| Compound | Space group | Case | Method | Result |
|---|---|---|---|---|
| C3BrN | P2_1/m, monoclinic | - | DFT (r2SCAN) | hole effective mass (harmonic mean over directions) 1.679 mₑ |
| Al5Mn2Sc | I4/mmm, tetragonal | (001)-plane biaxial strain: -0.8% | PBEsol+DMFT | largest lasting magnetic moment of any d shell in the paramagnetic regime 2.545 μ_B; largest equal-time local magnetic moment of any d shell 2.963 μ_B |
| PtZr3S2Se6 | P2/m, monoclinic | - | r2SCAN+D3(BJ) | volume 24 Å³ per atom |
| ordered Si1.5Ge0.5C | Cm, monoclinic | (001)-plane biaxial strain: +1.5% | DFT (LDA) | volume 13 Å³ per atom |